Calculated properties

When CuGdI5Na (C2) is calculated with r2SCAN, the theoretical least direct gap is 1.72 eV. When AsIrSi2Sr (I4mm) is calculated with r2SCAN, the density is 7.20 g/cm³, the cohesive energy is 4.95 eV/atom and the states at Fermi level is 0.27 per eV per atom. We ran r²SCAN+rVV10 on Be6F17K3Li2 (R-3) and found that its volume is 13.2 Å³ per atom. When lithium perchlorate (Pnma) is calculated with HSE06, the theoretical band gap is 8.42 eV. We ran PBE on La2TmMg (Fm-3m) and found that its shear modulus is 14 GPa and its Young's modulus is 36 GPa. We ran r2SCAN on V2CH2 (P-3m1) and found that its density is 5.27 g/cm³, its cohesive energy is 4.77 eV/atom and its states at Fermi level is 0.53 per eV per atom. When CsInBr2 (Amm2) is calculated with r²SCAN+rVV10, the formation energy is -1.37 eV per atom. When K2O8P2Zr (P-3) is calculated with r²SCAN+rVV10, the shear modulus is 24 GPa and the Young's modulus is 62 GPa. We ran evGW0 from PBE on marcasite-type FeP2 (Pnnm) and found that its least direct gap by evGW0 is 0.81 eV. We ran r²SCAN+U+rVV10 on Cl5MnRb2 (P4/mmm) and found that its theoretical band gap is 1.17 eV. When thallium bromide (I41md) is calculated with vdW-DF-cx, the theoretical band gap is 2.55 eV. Measurements on TlBr (Pm-3m) find a band gap of 2.7 eV. When Ag2NaO4Ta (C2/c) is calculated with PBE, the volume is 14.9 Å³ per atom. When F6K2MnPd (P21/c) is calculated with r²SCAN+U, the density is 3.95 g/cm³ and the energy above competing phases is 48 meV/atom. We ran r2SCAN on NaAu2Ga2 (Pmmn) (no spin) and found that its density is 9.26 g/cm³, its cohesive energy is 3.05 eV/atom and its states at Fermi level is 0.27 per eV per atom. When ordered KAuTe0.5Se0.5 (P-62m) is calculated with PBE, the net magnetic moment is 0.00 μB per atom. When AuKLu2O4 (P-3m1) is calculated with r2SCAN, the electronic permittivity by r2SCAN is 4.44. We ran r2SCAN on Bi2FK2Lu2 (I4/mmm) and found that its volume is 30.5 Å³ per atom. We ran r2SCAN on LiBePO4 (Pc) and found that its density is 2.69 g/cm³ and its cohesive energy is 5.57 eV/atom. When cesium titanium trichloride (P63/mmc) is calculated with r²SCAN+U+rVV10 (remark: the magnetic order is undecided), the net magnetic moment is 0.00 μB per atom. When Br2F2Ta (Pc) is calculated with r²SCAN+rVV10, the density is 5.12 g/cm³, the energy above competing phases is 205 meV/atom and the cohesive energy is 4.63 eV/atom. We ran r2SCAN on BaCoLa2S5 (I4/mcm) and found that its density is 4.86 g/cm³, its energy above competing phases is -24 meV/atom and its cohesive energy is 5.35 eV/atom. We ran r2SCAN on LuSiO2N (P21) and found that its density is 6.94 g/cm³, its energy above competing phases is 149 meV/atom and its cohesive energy is 6.61 eV/atom. We ran PBE on CaFe3Mn3P4 (P-6m2) and found that its density is 6.03 g/cm³, its energy above competing phases is 126 meV/atom, its cohesive energy is 4.40 eV/atom and its states at Fermi level is 0.73 per eV per atom. We ran r²SCAN+U on LiFeF4 (P-421m) and found that its net magnetic moment is 0.00 μB per atom. We ran HSE06 on α-gallium germanium telluride and found that its theoretical band gap is 0.86 eV. We ran r²SCAN+rVV10 on CsNaAg2Te2 (P-6m2) and found that its volume is 31.3 Å³ per atom. We ran r²SCAN+rVV10 on Al10Ba4Sn13 (I-43m) and found that its density is 5.00 g/cm³, its energy above competing phases is 35 meV/atom, its cohesive energy is 3.67 eV/atom and its states at Fermi level is 0.53 per eV per atom. When BCu2GaSe4 (I-4) is calculated with r2SCAN, the density is 5.63 g/cm³, the energy above competing phases is 36 meV/atom and the cohesive energy is 3.74 eV/atom. We ran GW (G0W0@r²SCAN) on InKSc2Se4 (P2/m) (start: r²SCAN) and found that its theoretical band gap is 1.63 eV. When gadolinium oxyhydroxide (P4/nmm) is calculated with r2SCAN, the theoretical band gap is 4.31 eV. When EuCl2·2H2O (C2/m) is calculated with r²SCAN+D3 (remark: the magnetic order is undecided), the largest atomic moment is 6.77 μB, the magnetisation is 0.56 T and the lead of parallel spins over the best other order is 0.0 meV per magnetic atom. When FILu2O2 (P4/nmm) is calculated with HSEsol, the formation energy is -3.45 eV per atom.